First-principles data

Q: What does PBEsol give for a neutral O vacancy (V<sub>O</sub>) (site 1 of 2) in silica (P6<sub>3</sub>22) (36-atom supercell) (remark: doubtful: the cell's symmetry or starting geometry may have kept it from a lower structure)?
A: The mean outward shift of the defect site's first shell of neighbours is -0.314 Å and the largest shift of a host atom is 0.638 Å.

Q: What does LDA give for Ta2NbGe6 (C222) (remark: doubtful: it includes the strain energy of another functional's geometry)?
A: The energy of mixing from TaGe2 and NbGe2 in the P6222 structure is -1.063 meV/atom.